Task: estimate the GGA-PBEsol result for Ta2SiP in P4mm, no. 99.
Answer: compression modulus 180 GPa

Q: What does GGA-PBEsol give for Mg2Zn5O7 in R3m, no. 160?
A: The compression modulus is 137 GPa.

Task: estimate the PET-OMAD-S (machine-learned potential) result for In2AlSbAs2 in Cm, no. 8.
Answer: compression modulus 53 GPa

Task: estimate the PET-OMat-S (machine-learned potential) result for CaLiAl in P-62m, no. 189 (remark: doubtful: it relaxed to a cell whose proportions differ from the given one's by over 8%).
Answer: compression modulus 28 GPa

Task: estimate the PET-OMat-S (machine-learned potential) result for Li2MoOF5 in Cm, no. 8.
Answer: compression modulus 50 GPa

Task: estimate the PET-OMat-S (machine-learned potential) result for kesterite Ag2ZnSiS4.
Answer: compression modulus 61 GPa

Task: estimate the GGA-PBEsol result for Sr2TaNbF14 in Pm, no. 6.
Answer: compression modulus 54 GPa

Q: What does GGA-PBEsol give for ScNiSn in F-43m, no. 216?
A: The compression modulus is 105 GPa.